Calculated properties

| compound | space group | method | density of states within about 0.4 eV of the Fermi level [states/eV per atom] |
|---|---|---|---|
| Si<sub>11</sub>C | Pm, #6 | SCAN | 0.042 |